ScAl3O6 (R3) / PBE0 (remark: doubtful: it includes the strain energy of another functional's geometry) / energy of mixing from Sc2O3 and Al2O3 in the R-3c structure: 46.25 meV/atom
Ge3C (R3m), (11-20) surface, 3.6 Å film / DFT-PBEsol / ionization energy: 4.68 eV
cubic manganese germanide Mn₃Ge (#221), neutral Mn vacancy defect (Vac_Mn), 32-atom cell / DFT-PBEsol / mean outward shift of the defect site's first shell of neighbours: -0.016 Å / largest shift of a host atom: 0.033 Å
Sc2Zn2AlInO8 (Cm) / SevenNet-l3i5 (machine-learned potential) / volume: 12.3 Å³/atom
cubic strontium titanate, La-for-Sr substitution (La_Sr), 14.3% La / DFT-PBE (remark: doubtful) / net spin moment of the cell: 0.324 μB / largest spin moment on one atom: 0.044 μB
Ag2CuSn (Pmn21), (100) surface, 4.6 Å film / DFT (LDA) / density of states within about 0.2 eV of the Fermi level: 0.502 states/eV per atom
SrPbTi2O6 (Fm-3m) / DFT-HSE06 / calculated band gap: 3.21 eV; vs expt.: Pb0.5Sr0.5TiO3 (alloy): optical gap = 3.55 eV (film)
L12 NbZn3 (Pm-3m) / DFT-PBEsol / calculated band gap: 0.00 eV
trigonal cadmium magnesium zinc oxide Cd₃MgZn₂O₆ (#157), (101̄0) surface, 5.1 Å film / r2SCAN+D4 / calculated smallest direct gap: 1.731 eV
rhombohedral hafnium zirconium nitride HfZrN₂ (#166) / DFT-r2SCAN / lattice constant a: 3.209 Å / lattice constant c: 15.88 Å
trigonal NbTaSSe₃ (#156), Lu-for-Ta substitution (Lu_Ta), 1 in 4 / PBE+D3(BJ) (remark: doubtful) / substitution energy: -0.52 eV
NiAgCu2 (I-4m2), (100) surface, 5.5 Å film / DFT-PBEsol / density of states within about 0.2 eV of the Fermi level: 0.739 states/eV per atom
In2PSb (P-4m2), neutral P-on-In antisite (next to 4 P), 32-atom cell, from the pure elements / DFT-PBE (remark: doubtful: it includes the strain energy of another functional's geometry) / defect formation energy: 1.67 eV
orthorhombic molybdenum boride Mo₅B₆ (#65) / r2SCAN+SOC / density of states within about 0.4 eV of the Fermi level: 0.378 states/eV per atom
trigonal Pb₆S₅Se (#164) / DFT-PBE / volume: 27.5 Å³/atom
triclinic Cd₆Se₅Te (#1), neutral Se vacancy defect (Vac_Se) (site 5 of 5), 24-atom cell, from the pure elements / DFT-PBE (remark: doubtful: it includes the strain energy of another functional's geometry) / defect formation energy: 2.61 eV